Calculated properties

Formula & Symmetry & System & Functional & Remark & Result \\
\hline
zinc-blende Si0.5Ge0.5 & F-43m & Zn incorporated on the Si sublattice (ZnSi), an ordered alloy, charge -1, spin 1/2, about Cs symmetry, nucleus: Si with 4 Ge at 2.40 Å, 6.02 Å from the atom with the most spin, mean of 2 alike & HSE06 & probably depends on the cell's size; the isotropic part lacks core polarization & ²⁹Si isotropic hyperfine coupling constant -3.75 MHz; anisotropic ²⁹Si hyperfine constant b (A∥ = a + 2b) -1.87 MHz \\
ordered AlSb0.5As0.5 & P-4m2 & In incorporated on the Al sublattice (InAl), chemically ordered alloy & DD-RSH-CAM & - & sole stable charge state 0.00 e \\
gaseous GaMe3 & - & name: trimethylgallium (TMGa) & G0W0@ωB97X-D3(BJ)//ωB97X-D3(BJ) & - & ionisation energy of occupied level 1, counted from the highest, degenerate levels grouped 9.8 eV \\
a shorted capacitor of wurtzite Zn0.67Mg0.33O (0001) between Au(111) electrodes & - & 8 cation planes thick, ordered alloy with zigzag chains of the rarer cation, fcc Au strained to fit the film, abrupt single-domain model, planes counted from the interface that the polarization points away from & r²SCAN+rVV10 & not checked against measurements; an electrode reconstructed & layer-averaged cation Bader charge (cation layer 7) 1.40 e; layer-averaged cation Bader charge (cation layer 8) 1.33 e \\
layered hexagonal (held flat) BeO with Mg on 50% of the cation sites & - & stress-free, one quasi-random Be24Mg24O48 cell & r²SCAN & not checked against measurements & energy difference from the wurtzite phase, E − E_wurtzite 152.7 meV per formula unit \\
F/Si(100), coverage 13.5 F nm⁻², adsorbed on the clean p(2×2) buckled-dimer reconstruction & - & surface unit cell of 1.18 nm² & rev-vdW-DF2//r²SCAN+rVV10 & a rebuilt layer, which a real surface needn't reach; r2SCAN+rVV10 missed its lab check on level shifts & surface-modification-induced change in vacuum level relative to the electrostatic potential at the slab center 1.13 eV \\
wurtzite cadmium(II) selenide & - & Bi incorporated on the Cd sublattice (BiCd), atoms exchanged with reservoirs of the pure elements & rev-vdW-DF2 with HSE06 band edges & not checked against measurements & E_form (E_F at midgap) 0.97 eV; favored charge state for the Fermi level at the gap center 1 e \\
β-Ga2O3 & C2/m & Ca on Ga's site next to Li on Ga's site, charge 0, spin 1/2, on the Ga site with 4 O at a mean 1.84 Å and the Ga site with 6 O at a mean 2.00 Å, about C1 symmetry, nucleus: Ga with 6 O at 1.92 to 2.18 Å, 2.18 Å from the atom with the most spin & HSE06 & the isotropic part lacks core polarization & ⁶⁹Ga principal hyperfine coupling constant (smallest in magnitude) -14.0 MHz; ⁶⁹Ga principal hyperfine coupling constant (second largest in magnitude) -16.9 MHz; gallium-69 hyperfine parameter along the principal axis of strongest coupling -16.9 MHz \\
zinc-blende InP & F-43m & N on P's site next to a vacancy of P, charge 0, spin 1/2, about C1 symmetry, nucleus: P with 4 In at 2.54 to 2.63 Å, 6.3 Å from the atom with the most spin & HSE06 & this charge is never the stable one; the isotropic part lacks core polarization & smallest-magnitude principal value of the ³¹P hyperfine tensor 57.0 MHz; ³¹P A-tensor principal component of second-largest magnitude 57.7 MHz; largest-magnitude principal value of the ³¹P hyperfine tensor 65.0 MHz \\
HfO2 + 6.25 at.% Sn (cation basis), orthorhombic Pbca, antipolar & - & ε_xx = ε_yy = 0% referred to the polar phase's (001) plane, this phase's own lowest-energy orientation, one SQS realization, Hf30Sn2O64 & r²SCAN+rVV10 & - & cell volume divided by the number of cation sites 32.79 Å3; average biaxial film stress σ_f (compressive negative) -0.6 GPa \\
substitutional Ag at the Mo site 2.4 Å below the Si-terminated (10-11) surface of hexagonal MoSi2 & - & - & BEEF-vdW on rescaled rev-vdW-DF2 geometries & the same calculation in rev-vdW-DF2 missed its lab check on pure metals; metastable, as a structure with a displaced host atom lies lower & formation energy of substitutional Ag on the Mo site (referenced to the elemental solids) 3.06 eV; seg. energy (ref. like site at depth 4.6 Å, negative favors this site) -0.60 eV \\
homogeneous gas reaction in which HfH2Cl2 and BH3 swap ligands to yield HfH3Cl and BH2Cl & - & - & PBE0-D3(BJ)//ωB97X-D3(BJ) & not checked against measurements & 298 K reaction enthalpy 116.8 kJ mol⁻¹ \\